Calculated properties

amorphous InGaZnO4 of low density (5.53 g/cm³), H atom (of a hydroxyl; nearest O at 0.974 and 2.03 Å; its O has Ga at 1.93 Å (which has 4 O), In at 2.22 Å (5 O)) at interstitial H (charge -1; as a hydroxyl; nearest metals In at 2.6 Å, Ga at 2.6 Å, Ga at 3.1 Å, In at 3.3 Å and Ga at 3.4 Å) by HSE06 on r2SCAN geometries (remark: such values missed their lab check, which had only other elements; a learned potential made the glass; metals trap two of the electrons, and in HSE06 such forms are almost never as stable as charge +1) → ²H C_Q 0.273 MHz, EFG tensor asymmetry 0.08
interstitial B at the (101) twin boundary in MnP-type NiSi, most stable interstitial site, one solute atom per 1.01 nm² by r2SCAN (remark: not checked against measurements) → segregation energy relative to an interstitial site in bulk NiSi (negative = favourable) -2.14 eV
adsorbed SiH on the (211) surface of iridium, cell cross-section 1.09 nm^2 by RPBE//rev-vdW-DF2 (remark: at best metastable in rev-vdW-DF2) → mean formation energy per adsorbate at 14.6 per nm², against SiH$_4$(g) and H$_2$(g) -0.90 eV
the reaction MoO2Cl2(g) + 3 HCOOH(g) → Mo(s) + 3 CO2(g) + 2 HCl(g) + 2 H2O(g) by rev-vdW-DF2 (remark: this method missed its lab check, putting depositions too far uphill) → reaction energy from total electronic energies 0.55 eV, free energy change of the reaction at 200 °C, 1 bar of each gas -1.37 eV, free energy change of the reaction at 300 °C, 1 bar of each gas -1.73 eV, free energy change of the reaction at 400 °C, 1 bar of each gas -2.09 eV